HSEsol gives Na2CuBr4 in Cmmm a largest single-site spin moment (m_max) of 0.595 Bohr magnetons. r²SCAN predicts that SrCu2BiF8 in P-1 (on the lattice of SrAg2BiF8) has a largest single-site spin moment (m_max) of 0.435 Bohr magnetons. HSE gives Cs4IrS4 in C2/m (-1.5% uniaxial deformation along [100]) (remark: not the ground state) a largest single-site spin moment (m_max) of 1.465 Bohr magnetons, a strain energy of 0.433 meV per atom and a uniaxial normal stress (compression negative) of -0.256 GPa. revPBE0 gives C4H24Cl2N8NiO8Te4 in P-1 a largest single-site spin moment (m_max) of 1.481 Bohr magnetons. HSE06+D3(BJ) gives NbVI6 in P-31m a largest single-site spin moment (m_max) of 2.552 Bohr magnetons. HSE12s predicts that RbFeI3 in P63/mmc (spins up-down-up-down) has a largest single-site spin moment (m_max) of 3.638 Bohr magnetons. AM05 gives Ba2NbMoO6 in Fm-3m (under 20 GPa pressure) (remark: not the ground state) a largest single-site spin moment (m_max) of 0.000 Bohr magnetons. HSE gives Ca2MnCrF10 in P-1 (under 6 GPa pressure) a largest single-site spin moment (m_max) of 3.741 Bohr magnetons. mBEEF gives Ba3IrO6 in C2/m (-2.4% biaxial strain in the (010) plane) a largest single-site spin moment (m_max) of 1.578 Bohr magnetons. r2SCAN50 predicts that MoSbF6 in R-3 (at the lattice parameters of MoBiF6) has a largest single-site spin moment (m_max) of 2.668 Bohr magnetons and a median energy of optical transitions of 14.25 eV. r²SCAN predicts that CaFeSb2O6 in R3 (remark: doubtful: the cell isn't fully relaxed) has a largest single-site spin moment (m_max) of 3.728 Bohr magnetons. GGA-PBEsol predicts that ZrMnRhGe in F-43m (at the lattice parameters of TiMnRhGe) has a largest single-site spin moment (m_max) of 0.000 Bohr magnetons, a Poisson's ratio (Hill) of 0.335, a polycrystalline P-wave velocity of 6.818 km s⁻¹, a shear sound speed (polycrystalline) of 3.400 km s⁻¹ and a ΘD (elastic) of 484.1 K. r²SCAN gives FeIn2S4 in I-4 (-1.5% (110) biaxial strain, out-of-plane dimension fixed) a largest single-site spin moment (m_max) of 3.403 Bohr magnetons, a strain energy of 3.344 meV per atom and a half-trace of the in-plane stress tensor (compression negative) of -1.394 GPa. HSE gives TiMnTe4 in P-3m1 (ε_biax = -1.5% in the (0001) plane) a largest single-site spin moment (m_max) of 3.795 Bohr magnetons. GGA-PBEsol predicts that Ce2O2Te in I4/mmm (remark: doubtful) has a largest single-site spin moment (m_max) of 0.821 Bohr magnetons. LDA+U+SOC gives CsGdSeS in P2/m a largest single-site spin moment (m_max) of 6.834 Bohr magnetons and a maximum on-site orbital magnetic moment (absolute value) of 0.013 Bohr magnetons.